| crystal | symmetry | system | theory | theoretical largest eigenvalue gap in the neighborhood of the Fermi level [eV] | theoretical energy gap between occupied and unoccupied states [eV] |
|---|---|---|---|---|---|
| CaMg6VO8 | No. 123 | neutral vacant oxygen site (next to 1 Ca and 5 Mg), 32 atoms/cell | DFT-r2SCAN | 1.995 | 1.130 |